First-principles data

When splitting of Rh(CH3)(PF3)2* into co-products Rh(PF3)2* and CH3* on the (100) face of rhodium is calculated with harmonic transition-state theory on r2SCAN+rVV10//rev-vdW-DF2 (remark: the same calculation in rev-vdW-DF2 missed its lab check on barriers; a bond is so stretched that an adsorbate may be little more than its pieces; the barrier may be far too high, as the path may not begin at the reactant's lowest pose), the log10 k_fwd (s⁻¹) at 200 °C is 9.4, the log10 k_fwd (s⁻¹) at 300 °C is 10.0 and the log10 k_fwd (s⁻¹) at 400 °C is 10.4. We ran DD-RSH-CAM on a Pd-for-Bi substitution in monoclinic BiSbTe3 (P2/m, No. 10) (alloy with an ordered atomic arrangement) (remark: a charge may not be stable; this method missed its lab check) and found that its minimum stable charge state is -3 e. When a Nb-for-Hf substitution complexed with interstitial O in monoclinic hafnium oxide (charge 0, spin 1/2, about C1 symmetry, nucleus: O with 2 O at 2.03 to 2.28 Å and 3 Hf at 2.11 to 2.35 Å, part of the defect and with the most spin) is calculated with PBEsol on HSE06 geometries (remark: this charge is never the stable one), the Fermi contact hyperfine coupling a_iso of ¹⁷O is -37.6 MHz, the anisotropic part b of the ¹⁷O hyperfine interaction (A∥ = a_iso + 2b) is -83.4 MHz, the ¹⁷O quadrupolar coupling constant CQ is -7.00 MHz and the net unpaired spin inside the atomic Voronoi polyhedron is 0.525 electrons. We ran TASK on interstitial H near the interfaces of the ZrO2/SiO2 stack on Si(001) (depth 2.1 Å in the amorphous SiO2, from interface 2 (the first interface between SiO2 and ZrO2), 1 O neighbours in charge state +1, 1 Zr in charge state -1) (remark: one site in one model; shallow levels aren't counted) and found that its stable charge state q for EF = EV (Si) is 1 e and its q(EF = EC), Si is -1 e. When a Br atom (in Br3Ti; bonded to Ti; one of 2 alike) of the adsorbed product of the step O-H* + TiBr4 → O-TiBr3* + HBr on hydroxylated anatase TiO2(001), with 4.7 terminal OH per nm² (coverage 0.78 per nm²) is calculated with r2SCAN ΔSCF on r2SCAN+rVV10 geometries (remark: not checked against measurements; the real surface's full reconstruction is left out; the product may have lower forms), the Br 3d5/2 core-level shift (CLS) from the line of Br bound to Ti in gas-phase TiBr4 is -2.06 eV, the initial-state component of the Br 3d5/2 binding energy shift with respect to Br bound to Ti in gaseous TiBr4 is -0.94 eV and the final-state contribution to the Br 3d5/2 core-level shift relative to Br bonded to Ti in gas-phase TiBr4 is -1.12 eV. We ran r2SCAN on Ga on the As site complexed with an O-for-As substitution in gallium arsenide (charge +1, atom: O with 3 Ga at 1.98 to 2.01 Å, part of the defect) (remark: the ground state's spin is unsure) and found that its net Bader charge on O in the ground state is -1.17 e. When the reaction Al(dmap)I2* → AlI2* + dmap* on Al/Cu-terminated η2-CuAl(001) (axes b < c < a) (dmap: 1-dimethylamino-2-propoxide) is calculated with optB88-vdW//rev-vdW-DF2 (remark: this method puts whole depositions too far uphill), the reaction energy E_rxn, non-interacting separate adsorbates is 0.39 eV. We ran RPBE//rev-vdW-DF2 on the reaction Ir(MeCp)(cod)* → Ir(cyclo[C(CH2)CHCHCHCH])(cod)* + H* on Ir(211) precovered with 7.7 NH per nm² (1.82 nm² cell, cod: 1,5-cyclooctadiene) and found that its transition-state level on the energy profile, with the gas-phase reactant as zero is 1.94 eV. We ran r2SCAN+rVV10//rev-vdW-DF2 on the reaction NiCp(NO)(g) + 5/2 [AlH(CH3)2]2(g) → NiAl(s) + AlCp(g) + 3 Al(CH3)3(g) + HCHO(g) + 3 H2(g) + 1/2 N2(g) (remark: this method missed its lab check, putting depositions too far uphill) and found that its electronic contribution to the reaction energy is 0.73 eV, its reaction Gibbs energy at 200 °C with all gaseous species at partial pressures of 1 bar is -2.92 eV, its reaction Gibbs energy at 300 °C with all gaseous species at partial pressures of 1 bar is -3.60 eV and its reaction Gibbs energy at 400 °C with all gaseous species at partial pressures of 1 bar is -4.28 eV. When tetragonal tantalum trialuminide(1 0 1) surface (I4/mmm, No. 139) (Al3Ti-type (D0_22), relaxed 1×1 slab of 17.5 Å, cut across a 0.87 Å interlayer spacing, Al termination on both faces, on one face the Ta site 1.65 Å under the topmost atom) is calculated with r2SCAN (remark: r2SCAN probably overstates the clean faces' magnetism), the outward relaxation relative to the bulk-terminated position is 0.01 angstrom, the magnitude of the lateral shift from the unrelaxed bulk position is 0.00 angstrom, the QTAIM atomic charge is -1.22 e, the nearest Ta–Al separation is 2.715 angstrom and the atomic moment μat is 0.06 μB. We ran HSE06 on interstitial H in amorphous In2O3 (in cells of 150 atoms) (realization no. 6 of the 150-atom cell, electron chemical potential at the CBM, atomic reference ½H2) (remark: a learned potential made the glass; not checked against measurements; the trap may ionise in a larger cell) and found that its defect formation energy at the lowest-energy site (q = -1, OH beside two trapped electrons) is 0.13 eV. When an ordered monolayer of the phosphonic acid C18H39O3P (R-PO(OH)2 → RPO3H* + ½ H2, R = octadecyl) on bare Ti(0001) surface is calculated with rev-vdW-DF2 (remark: not checked against measurements; r2SCAN+rVV10's magnetism here may be an artefact; a small difference, which magnifies errors; at one density or more, without spin, though the layer may be magnetic; at one density or more, a packing that reacted further is lower, so the layer may not last), the differential reaction energy per molecule from 3.85 to 4.49 molecules/nm² (negative = favorable) is -6.8 eV. When the etch step (*O)2SiF2 + HF(g) + H2O(g) → (*O)SiF3 + *OH + H2O(g) (HF breaking the Si-O back bond, with H2O as the proton's relay; once the site has reacted with 1 HF) on α-cristobalite SiO2(101) with 4.9 NH2 per nm² (1.63 nm² surface cell) is calculated with HSE06-D3(BJ)//r2SCAN+rVV10 with a ωB97M-V cluster correction (remark: not checked against measurements; the surface is metastable, as it has a lower form), the combined adsorption energy E_ads of both molecules in the pre-reaction complex (negative if favourable) is -1.20 eV, the ΔE (separated reactants → separated products) is -0.19 eV and the reaction energy ΔEr (free reactants to adsorbed products, desorption excluded) is -0.79 eV. When a P-for-C substitution complexed with a vanadium-for-Si substitution in 4H-silicon carbide (P6_3mc, No. 186) (4H polytype, charge +1, spin 1/2, on the quasi-cubic site of C and the quasi-cubic site of Si, about Cs symmetry, nucleus: V with 4 C at 1.89 to 2.40 Å, 1 P at 2.31 Å and 1 Si at 2.63 Å, part of the defect and with the most spin) is calculated with DD-PBE0 on HSE06 geometries, the net unpaired spin inside the atomic Voronoi polyhedron is 0.928 electrons. We ran r2SCAN+rVV10 on an unsupported (100) nanosheet comprising 6 cationic layers of antipolar Pbca-ZrO2 (orientation given for a 10.1 × 5.3 × 5.1 Å bulk cell, each surface carrying 1 adsorbed H2O per 27 Å²) (remark: this method missed its lab check; the bare film is only metastable) and found that its ΔE per adsorbed H2O with respect to the clean film (negative when adsorption is favored) is -1.928 eV. When Si on Ga's site next to a vacancy of P in zinc-blende GaP (F-43m) (charge +1, spin 1/2, about Cs symmetry, nucleus: P with 4 Ga at 2.35 to 2.38 Å, 5.89 Å from the atom with the most spin, mean of 2 alike) is calculated with DD-PBE0 on HSE06 geometries (remark: this charge is never the stable one), the net unpaired spin inside the atomic Voronoi polyhedron is 0.042 electrons. We ran r2SCAN+rVV10 on polar orthorhombic (Pca21) HfO2 with La on 6.25% of the cation sites and compensating vacancies on 1.56% of the O sites, with the dopants filling adjacent cation planes in turn, normal to the polar phase's b axis (stress-free, Hf30La2O63 cell, lowest unconstrained path found for polarization reversal in 32 formula units) (remark: not checked against measurements) and found that its ferroelectric switching barrier is 53.2 meV per formula unit. We ran r2SCAN+rVV10 on the etch step (*Si)2SiI2 → the surface without it + SiI2(g) (SiI2 leaving; once the site has reacted with 1 HI) on Si(111) surface with each topmost Si atom bonded to one H atom (1.15 nm² surface cell) and found that its zero-point correction to the reaction energy to the separated products is -0.08 eV. When a neutral Cd atom on In's site in InP(110) surface without adsorbates (1.47 nm² surface cell) is calculated with rev-vdW-DF2//r2SCAN+rVV10 (remark: r2SCAN+rVV10 missed its lab check), the E_seg (layer 6 → top layer), negative if favorable is -0.14 eV, the segregation energy from the sixth atomic layer to the second atomic layer, negative if favourable is 0.01 eV, the total-energy difference E_3rd layer − E_6th layer is -0.01 eV and the E_seg, 6th → 4th layer (negative if favorable) is 0.00 eV. We ran RPBE on r2SCAN+rVV10 geometries on a ferroelectric Pca2_1 ZrO2(001) film sandwiched between W(110) electrodes under short-circuit conditions (8 cation planes thick, bcc W strained to fit the film, abrupt single-domain model, polarization counted from cubic fluorite, with 1/2 O removed and 1/2 N added for each outermost cation at its top interface, polarized away from the top interface) (remark: not checked against measurements; includes any change in the interface's reconstruction) and found that its energy change from the stoichiometric interface (relative to O2 and N2 at 0 K, uncorrected) is 1.83 eV per O replaced. When Ti on Ga's site in Ga7AlAs8 (F-43m) (an ordered alloy, on the 24g site with 4 As neighbours at a mean 2.46 Å) is calculated with DD-RSH-CAM (remark: this method missed its lab check), the maximum stable charge state is 1 e and the minimum stable charge state is -1 e. When an Al atom (bonded to 4 O at 1.71 to 1.86 Å; 4.5 Å from the defect's centre; 3.2 Å into the amorphous Al2O3 from the interface) at a Si dangling bond (backed by two Si and one O) (charge 0; spin moment 1 μB; 0.6 Å into the Si from the interface) in a stack of Al2O3 layer on the (001) surface of silicon is calculated with r2SCAN ΔSCF on HSE06 geometries (remark: atoms' shifts narrowly missed their lab check; one small model of the interface; the mean of any spin-split line; the frozen core made Al's shifts 12% off in test molecules), the ΔBE (Al 2p, same atom, with defect minus without) is -0.03 eV. When the gas-phase ion-pair formation e⁻ + Cr(CO)4(SMe2) → Cr(CO)4⁻ + Me2S⁺ + e⁻ is calculated with B2GP-PLYP-D3(BJ)//ωB97X-D3(BJ) (remark: not checked against measurements; spin-contaminated), the thermochemical onset at 0 K is 8.62 eV. When H_int in a-InGaSnZnO, In:Ga:Sn:Zn = 2:1:1:2 (structure 1, 145 atoms per cell) is calculated with HSE06 (relaxed in HSE06) (remark: a learned potential made the glass; not checked against measurements; the RPA puts such levels lower in energy), the conduction band minimum minus the (+1/-1) transition level from the lowest formation energy over sites in each charge state (only the hydride included for -1) is -1.18 eV and the defect level +1/-1 below EC (positive = below the CBM), with each charge state at its minimum-energy site is -0.84 eV.